Calculations on an I atom (bonded to Zr of the surface) of intact adsorbed SiH2I2 on bare monoclinic-phase ZrO<sub>2</sub> (-111) substrate (adsorbate coverage of 0.75 per nm²) with r2SCAN ΔSCF on r2SCAN+rVV10 geometries (remark: not checked against measurements; partly dissociated, with a bond stretched by over 18%; at best metastable, as a reacted form is lower) yield an I 3d5/2 binding energy minus that of I bonded to Si in gaseous SiH<sub>2</sub>I<sub>2</sub> of -2.49 eV, an initial-state contribution to the iodine 3d5/2 chemical shift from iodine bonded to silicon in SiH<sub>2</sub>I<sub>2</sub> vapour of -0.94 eV and a final-state contribution to the I 3d5/2 core-level shift relative to I bonded to Si in gas-phase SiH<sub>2</sub>I<sub>2</sub> of -1.55 eV.
With PBEsol ΔSCF on r2SCAN+rVV10 geometries, we obtain for an I atom (bonded to Ti) of intact adsorbed TiI4 on (111) surface of iridium with 25% of its fcc hollows occupied by oxygen in a 2×2 superstructure (adsorbate coverage of 0.98 per nm²) (remark: not checked against measurements; at best metastable, as a reacted form is lower; a bond of the surface opens) a core-level I 3d5/2 binding-energy shift (relative to I bonded to Ti in gaseous titanium tetraiodide, after adding the adsorbate-free surface's work function) of -1.94 eV.